Within PW91, MoN2V in P-6m2, No. 187 is found to have an electronic DOS in a window of about ±0.2 eV centered on the Fermi energy of 0.479 states/eV per atom and a mean carrier speed at the Fermi energy of 4.198 10⁵ m/s. AuSbTe2 in R3m, No. 160 was studied in PBEsol, where its electronic DOS in a window of about ±0.2 eV centered on the Fermi energy equals 0.614 states/eV per atom. Zr2NbN3 in Immm was studied in PBE, where its electronic DOS in a window of about ±0.2 eV centered on the Fermi energy equals 0.360 states/eV per atom, its Drude ħω_p (rms average over x, y and z) equals 7.453 eV and its direction-averaged ρλ equals 7.510 10⁻¹⁶ Ω m². L12 Pd3Ti in Pm-3m, No. 221 was studied in WC (remark: doubtful), where its electronic DOS in a window of about ±0.2 eV centered on the Fermi energy equals 0.338 states/eV per atom. Ta3Nb2C5 in C2/m (+2.4% biaxial strain in the (010) plane) was studied in WC, where its electronic DOS in a window of about ±0.2 eV centered on the Fermi energy equals 0.346 states/eV per atom. PbSiCO in P3m1 was studied in PBE+U, where its electronic DOS in a window of about ±0.2 eV centered on the Fermi energy equals 0.441 states/eV per atom. CuNiZr in P-62m, No. 189 (-1.5% axial strain in the [1-100] direction) was studied in PBE, where its electronic DOS in a window of about ±0.2 eV centered on the Fermi energy equals 0.767 states/eV per atom, its energy relative to the unstrained structure equals 0.972 meV/atom and its longitudinal stress in uniaxial tension (+) or compression (−) equals -1.413 GPa. ZrNbMo2N4 in P2/m (+1.5% biaxial strain in the (001) plane) was studied in r2SCAN, where its electronic DOS in a window of about ±0.2 eV centered on the Fermi energy equals 0.331 states/eV per atom, its energy relative to the unstrained structure equals 8.896 meV/atom and its avg. in-plane stress (+ = tension) equals 8.409 GPa.